Calculated properties

wurtzite AlN, Al vacancy defect next to a Ga atom occupying an Al lattice site, N↑ − N↓ equivalent to 3 μB at q = 0 and 2 μB at q = -1 by r2SCAN meta-GGA (remark: such values missed their lab check) -> emission linewidth at 0 K for electron capture by the 0 charge state 0.41 eV, FWHM at 0 K of the luminescence from hole capture by a centre of charge -1 0.47 eV
gas-phase protolysis Co(Me-amd)2 + HI → Co(Me-amd)I + HMe-amd, HMe-amd: N,N'-dimethylacetamidine, Me-amd: N,N'-dimethylacetamidinate by ωB97X-D3(BJ) -> ΔS$_{rxn}$ at 298 K and 1 bar 43.5 J/(mol K), ZPE correction to ΔH$_{rxn}$ 17.7 kJ mol⁻¹
reaction of SiH$_2$I$_2$ with H$_2$O$_2$ to form SiHI$_2$OOH and H$_2$ in the gas phase by PW6B95-D3(BJ)//ωB97X-D3(BJ) -> enthalpy change of the reaction at 298 K -77.9 kJ mol⁻¹
third transition state in the aqueous cleavage of the Si-H bond of Si(SiH3)F2-H (a cluster model of silicon) by NH2O⁻, 3 further explicit waters, etchant at 1 mol/L, associative path; at this point: Si-H breaks and H transfer by ωB97M-V/SMD//B3LYP-D4 -> Wiberg bond order between the central Si and the leaving H 0.34, IAO charge on the central Si atom 1.47 e, partial charge on the leaving hydrogen from intrinsic atomic orbital analysis -0.24 e
beta-N$_4$Si$_3$, Hg atom occupying a Si lattice site, charge -1, spin 1/2, about Cs symmetry, nucleus: N with 2 Si at 1.65 to 1.66 Å and 1 Hg at 2.07 Å, 3.39 Å from the atom with the most spin, mean of 2 alike by r²SCAN on HSE06 geometries (remark: in a test radical the isotropic part was over 25% off the all-electron value) -> isotropic ¹⁴N hfcc 3.83 MHz, nitrogen-14 anisotropic hyperfine parameter (A∥ − a)/2 3.74 MHz
amorphous indium gallium zinc oxide with an atomic ratio of In:Ga:Zn = 3:1:2, O atom (of a hydroxyl; neighbours Zn at 2.01 Å (which has 4 O), Ga at 2.04 Å (5 O), Zn at 2.23 Å (5 O); H at 0.987 Å; 0.99 Å from the defect) at interstitial H (charge +1; as a hydroxyl; nearest metals In at 2.5 Å, Zn at 2.5 Å, Zn at 2.5 Å, Ga at 2.7 Å and Ga at 3.0 Å), broadening = 1 eV, energy calibrated to expt. ZnO peak by LAK with a full core hole on r²SCAN geometries (remark: not checked against measurements; a learned potential made the glass) -> σ$_{peak}$ (O K-edge absorption, 1st of 3 peaks) 1.25 Mb, cross section at the 2nd of 3 maxima in the O K-edge NEXAFS 1.13 Mb, O K-edge absorption cross section at the 3rd of 3 peaks 0.83 Mb
reaction Ru(tmm)(CO)3* → Ru(CH2C(CH)CH2)(CO)3* + H* on Ru(10-15) precovered with 2.4 tmm per nm², 1.69 nm² cell, tmm: trimethylenemethane by r²SCAN+rVV10//rev-vdW-DF2 (remark: the same calculation in rev-vdW-DF2 missed its lab check on clean surfaces' barriers; a ligand is bound by another atom than usual; the barrier may be far too high, as the path may not begin at the reactant's lowest pose) -> transition-state energy relative to the adsorbed reactant 0.81 eV
non-crystalline InGaZnO$_4$ with OH, rearranged, then with added HF at an areal density of 3.4 nm⁻², recoil ejection of Zn from the surface, kick along the outward normal to the Zn atom, which has 3 Zn-O and 1 Zn-F bonds to the surface and lies 1.29 Å below the highest atom, 1.16 nm² cell at 0 K, one trajectory after a recoil of 10.38 eV, the departing fragment being the kicked atoms with any ligands that hung on them, less any that have broken away by r²SCAN molecular dynamics (remark: may be off, as the trajectory didn't conserve energy well; a learned potential made the glass) -> fragment rise at 10.3 fs 0.56 angstrom, fragment rise at 19.3 fs 1.03 angstrom, fragment rise at 29.8 fs 1.54 angstrom, fragment rise at 41.8 fs 2.03 angstrom, fragment rise at 58.3 fs 2.53 angstrom, fragment rise at 104.82 fs 3.00 angstrom
the gas-phase protolysis RuOF4 + H2O2 → RuO(OOH)F3 + HF by ωB97M-V//ωB97X-D3(BJ) (remark: this method missed its lab check on transition metals' reaction enthalpies) -> enthalpy change of the reaction at 298 K -56.1 kJ mol⁻¹, reaction Gibbs energy Δ$_r$G at 100 °C and 1 bar -51.5 kJ mol⁻¹, reaction Gibbs energy Δ$_r$G at 200 °C and 1 bar -50.5 kJ mol⁻¹, reaction Gibbs energy Δ$_r$G at 300 °C and 1 bar -49.6 kJ mol⁻¹, reaction Gibbs energy Δ$_r$G at 400 °C and 1 bar -48.9 kJ mol⁻¹
thermal ALD of IrAl on Al/Ir-terminated IrAl(110) from IrF6, then Al(CH3)2Cl, then H2, doses: 10 Pa for 2 s then 100 Pa for 10 s then 100 Pa for 10 s, with 5 s purges by a mean-field microkinetic model on rev-vdW-DF2 (worse than guessing on published processes) (remark: this model missed its lab check; saturation is unsure, as dense layers rebuild the surface; no growth of IrAl, with solid AlF3 favoured; that may be false, as this functional puts deposition too far uphill) -> net Al GPC at 100 °C -0.0066 atoms/nm², net Ir GPC at 100 °C 0.00 atoms/nm²
4H-SiC in P63mc, interstitial Ir, 4H polytype, charge +2, spin 1/2, about Cs symmetry, nucleus: Ir with 6 C at 2.17 to 2.36 Å and 5 Si at 2.18 to 2.63 Å, part of the defect and with the most spin by HSE06 hybrid DFT (remark: transition-metal guests' couplings missed their lab check; this charge is never the stable one; sensitive to the k-mesh; much of the isotropic part may be the PAW potential's error; the PAW potential made test molecules' isotropic parts too large; the orbital term is left out, and may be large; the isotropic part lacks core polarization; in a test radical the isotropic part was over 25% off the all-electron value) -> principal ¹⁹³Ir hyperfine coupling constant (smallest in magnitude) -16.9 MHz, principal ¹⁹³Ir hyperfine coupling constant (second largest in magnitude) -61.6 MHz, principal value of A(¹⁹³Ir) with the largest magnitude -63.1 MHz
SiO2 on 4H-SiC(11-20), Si atom (bonded to 2 O at 1.62 to 1.63 Å and 2 C at 1.79 to 1.89 Å; 2.4 Å from the defect's centre; 0.1 Å into the amorphous SiO2 from the interface) at N on C's site with added H (charge 0; 2.1 Å into the 4H-SiC from the interface) in a stack by PBEsol ΔSCF on HSE06 geometries (remark: atoms' shifts narrowly missed their lab check; one small model of the interface; the frozen core made Si's shifts 12% too large in test molecules) -> Si 2p core-level shift relative to the same atom in the defect-free structure 0.38 eV, Si 2p binding-energy shift excluding final-state screening, vs. the same atom with no defect 0.08 eV, final-state (screening) contribution to the Si 2p binding energy shift relative to the same atom in the defect-free structure 0.30 eV
MoO$_3$ on Mo(321), 1.11 nm² surface supercell by rev-vdW-DF2 (remark: not checked against measurements; lies above a mixture of thinner and denser layers in rev-vdW-DF2) -> average chemisorption or physisorption energy per adsorbate at 4.5 per nm², negative if bound -6.76 eV
H interstitial in amorphous In-Sn-Zn-O (In:Sn:Zn = 3:1:2), structure 6, 145 atoms per cell by r2SCAN meta-GGA (remark: a learned potential made the glass; not checked against measurements) -> arithmetic mean of the energies at all O sites, relative to the lowest-energy form found, at charge +1 0.69 eV, root-mean-square deviation of the site energy from its mean over all O sites, q = +1 0.32 eV
Ir(111) precovered with 0.25 ML O at fcc hollow sites in a (2×2) arrangement, plus 11.8 adsorbed F per nm², removal of one surface atom as IrF6(g), surface unit cell of 1.02 nm² by RPBE//r²SCAN+rVV10 (remark: not checked against measurements; a rebuilt layer, which a real surface needn't reach; an upper bound; r2SCAN+rVV10's magnetism here may be an artefact) -> energy cost of removal at the easiest site found, with any ligands abstracted from the surface 0.41 eV
monoclinic O$_2$Zr, O vacancy defect next to an Y atom occupying a Zr lattice site, charge 0, spin 1/2, on the O site with 3 Zr at a mean 2.09 Å, about C1 symmetry, nucleus: Zr with 6 O at 2.04 to 2.26 Å, with the most spin by DD-PBE0 on HSE06 geometries (remark: hardly checked against measurements for such a metal; much of the isotropic part may be the PAW potential's error; the isotropic part is numerically unsure by about 3 MHz; the orbital term is left out, and may be large; the isotropic part lacks core polarization) -> ⁹¹Zr Fermi contact term A$_{iso}$ -82.4 MHz